{"compound": "clean Rh(111)", "system": "O atom (bonded to 3 Rh of the surface) of the adsorbed product of the step OH* → O* + H* (earlier: OH is adsorbed alone), adsorbate coverage of 1.01 per nm²", "method": "r2SCAN+rVV10", "remark": "the product may have lower forms", "adsorbate–surface O–Rh bond length [Å]": 1.98, "vertical offset Δz from the highest non-H atom of the pre-adsorption surface [Å]": 1.3}